Simulation summary

Formula, Symmetry, Functional, Formation energy [eV/atom]
CsSc₃Te₄, No. 164, r2SCAN+rVV10, -1.4
InCrNbO₇, No. 2, r2SCAN+rVV10, -2.2
Sr₁₀(O₂)(PO₄)₆, No. 174, r2SCAN meta-GGA, -3.1
Li₂Ti₄N₅, No. 12, r2SCAN meta-GGA, -1.5